DFT results

Ru(CH3NC(CH3)NCH2)(Me-amd)(CO)2 adsorbed on Ru(0001) precovered with 12.6 Si per nm², 1.59 nm² cell, Me-amd: N,N'-dimethylacetamidinate | rev-vdW-DF2 (remark: the surface itself rearranges; the layer rearranges into a higher form than its reference, and a lower one may exist; an adsorbed state may be short-lived; the layer has a lower arrangement that the search missed; the search may have missed a lower arrangement of the layer) | net atoms-in-molecules (AIM) charge of the adsorbate -3.18 e | work-function difference between the surface with and without the adsorbate -0.87 eV | wavenumber of the stiffest harmonic adsorbate mode 3077 cm⁻¹
CH3OH adsorbed on Mo(321) precovered with 6.3 Br per nm², 1.11 nm² cell | rev-vdW-DF2 | net atoms-in-molecules (AIM) charge of the adsorbate -0.03 e | work-function difference between the surface with and without the adsorbate -0.40 eV | wavenumber of the stiffest harmonic adsorbate mode 3077 cm⁻¹
cyclic adsorbate cyclo[C(CH2CO)CHCHCHCH] on an Ir(100) slab | rev-vdW-DF2 | net atoms-in-molecules (AIM) charge of the adsorbate -0.43 e | Δφ on adsorption at 1.19 nm² per adsorbate -1.05 eV | wavenumber of the stiffest harmonic adsorbate mode 3093 cm⁻¹
Ti(N(CH3)2)4 adsorbed on Si-terminated C54-TiSi2(111) precovered with 5.5 I per nm², in-plane cell area 1.82 nm² | rev-vdW-DF2 | net atoms-in-molecules (AIM) charge of the adsorbate 0.09 e | work-function difference between the surface with and without the adsorbate -0.45 eV | wavenumber of the stiffest harmonic adsorbate mode 3014 cm⁻¹
O3(ads) on CO-precovered Rh(111) with a CO areal density of 9.9 × 10^14 cm⁻², in-plane cell area 1.01 nm² | rev-vdW-DF2 (remark: it may split as it lands) | net atoms-in-molecules (AIM) charge of the adsorbate -0.67 e | work-function difference between the surface with and without the adsorbate -0.07 eV | wavenumber of the stiffest harmonic adsorbate mode 820 cm⁻¹
CO at Ni-terminated Ni2Si(100) (δ phase, b < a < c axis convention) precovered by 15.3 Si per nm², in-plane cell area 1.05 nm² | rev-vdW-DF2 (remark: the surface itself rearranges) | net atoms-in-molecules (AIM) charge of the adsorbate -2.07 e | work-function difference between the surface with and without the adsorbate 0.12 eV | wavenumber of the stiffest harmonic adsorbate mode 1087 cm⁻¹
SiCl4 on NiSi(111) (Ni/Si termination) precovered by N,N′-dimethylacetamidinate at 1.9 per nm², 1.54 nm² cell, Me-amd: N,N'-dimethylacetamidinate | rev-vdW-DF2 (remark: the search may have missed a lower arrangement of the layer) | net atoms-in-molecules (AIM) charge of the adsorbate -0.05 e | work-function difference between the surface with and without the adsorbate 0.16 eV | wavenumber of the stiffest harmonic adsorbate mode 590 cm⁻¹
H2 adsorbate on the CoAl(110) slab with mixed Al–Co termination and a pre-existing Al adlayer of 14.3 atoms/nm², in-plane cell area 0.91 nm² | rev-vdW-DF2 (remark: an adsorbed state may be short-lived) | net atoms-in-molecules (AIM) charge of the adsorbate -0.02 e | work-function difference between the surface with and without the adsorbate 0.00 eV | wavenumber of the stiffest harmonic adsorbate mode 4262 cm⁻¹
AlCl3F adsorbed on F-precovered (8.6 nm⁻²) Al-terminated Al3Ta(110), in-plane cell area 1.4 nm² | rev-vdW-DF2 (remark: the surface itself rearranges; an adsorbed state may be short-lived) | net atoms-in-molecules (AIM) charge of the adsorbate -0.88 e | work-function difference between the surface with and without the adsorbate 0.32 eV | wavenumber of the stiffest harmonic adsorbate mode 598 cm⁻¹
SiH2I2 adsorbed on Si-terminated NbSi2(10-12) precovered with 6.5 Br per nm², 1.53 nm² cell | rev-vdW-DF2 (remark: the surface itself rearranges) | net atoms-in-molecules (AIM) charge of the adsorbate 0.02 e | work-function difference between the surface with and without the adsorbate 0.05 eV | wavenumber of the stiffest harmonic adsorbate mode 2206 cm⁻¹
O2 on GaN(10-10) with every top Ga capped by one OH and every top N capped by one H, intact molecule, surface coverage 1.01 nm^-2 | r2SCAN+rVV10 | net QTAIM charge of the adsorbate -0.01 e | vacuum energy level shift on adsorption -0.05 eV | absolute Hirshfeld spin moment of the adsorbate 1.97 Bohr magnetons
SiH3(NiPr2) adsorbed on amorphous HfO2 (F: 6.7 nm⁻²), intact molecule, surface coverage 0.84 nm^-2 | r2SCAN+rVV10 (remark: one small patch, and a learned potential made the glass; the surface is metastable, as it has a lower form) | net QTAIM charge of the adsorbate 0.10 e | vacuum energy level shift on adsorption -0.85 eV
AlHCp adsorbed on Al/Cu-terminated θ-CuAl2(101) | rev-vdW-DF2 (remark: some starts fell apart, so it may be short-lived) | net atoms-in-molecules (AIM) charge of the adsorbate 0.07 e | Δφ on adsorption at 1.41 nm² per adsorbate -0.50 eV | wavenumber of the stiffest harmonic adsorbate mode 3154 cm⁻¹
atomic Cl adsorbed on Si-terminated MnP-type RhSi(011) (axes b < a < c) precovered with 7.6 Cl per nm², in-plane cell area 1.58 nm² | rev-vdW-DF2 | net atoms-in-molecules (AIM) charge of the adsorbate -0.68 e | work-function difference between the surface with and without the adsorbate 0.02 eV | wavenumber of the stiffest harmonic adsorbate mode 338 cm⁻¹